DFT results

Q: What does HSE give for WIr2Ga (P4/mmm)?
A: The computed bandgap energy is 0.0 eV.

Task: estimate the PBEsol+D3(BJ) result for Zn2SeS (P3m1) (4 + 4 superlattice).
Answer: computed bandgap energy 1.3 eV

Task: estimate the HSE result for CrHfN2 (I4_1/amd).
Answer: computed bandgap energy 0.0 eV

Task: estimate the HSE result for B4HfZr (P6/mmm) (1/1 superlattice).
Answer: computed bandgap energy 0.0 eV

Q: What does HSE give for AgAuIn4 (P-6m2) (3/3 superlattice)?
A: The computed bandgap energy is 0.0 eV.

Q: What does mBEEF give for Ba4CdMg3 (Im-3m)?
A: The computed bandgap energy is 0.0 eV.

Q: What does LDA give for Al2IrPt (P-3m1) (3/3 superlattice)?
A: The computed bandgap energy is 0.0 eV.

Task: estimate the GGA-PBEsol result for Al2CrMnV4 (P-4m2) (1/1 superlattice).
Answer: computed bandgap energy 0.0 eV

Task: estimate the GGA-PBEsol result for HfZrRu2N4 (P2/m).
Answer: computed bandgap energy 0.4 eV

Task: estimate the HSE result for As2Ga3In3Sb4 (C222) (1/1 superlattice).
Answer: computed bandgap energy 0.0 eV

Q: What does HSE give for CaCuAuSn2 (P2/c) (2 + 2 superlattice)?
A: The computed bandgap energy is 0.0 eV.

Task: estimate the r²SCAN result for Cr2TiTe4 (C2/m).
Answer: computed bandgap energy 0.0 eV

Q: What does WC give for HfSi4TiZr2 (Pm) (1/1 superlattice)?
A: The computed bandgap energy is 0.0 eV.

Task: estimate the r²SCAN result for AlNbO4 (Fd-3m).
Answer: computed bandgap energy 4.9 eV

Task: estimate the GGA-PBEsol result for GaPt2Zr (P6_3/mmc).
Answer: computed bandgap energy 0.0 eV

Q: What does GGA-PBEsol give for AgInSe2 (Pmn2_1)?
A: The computed bandgap energy is 0.0 eV.
As measured, AgInSe2 (chalcopyrite, I-42d) has a band gap of 1.2 eV (direct).